Computed values

At the PBE level, HfTi7Si8 (Pm) (-1.6% uniaxial strain along [100]) shows a density of states within about 0.4 eV of the Fermi energy of 0.402 states/eV per atom, a strain energy of 3.248 meV/atom and a uniaxial tensile stress (negative in compression) of -4.311 GPa. According to PBE, trigonal C4MoSi3 (No. 156) (remark: doubtful: the average over energy may be far from the value at the Fermi level itself, and can even change the other way) has a density of states within about 0.4 eV of the Fermi energy of 0.229 states/eV per atom.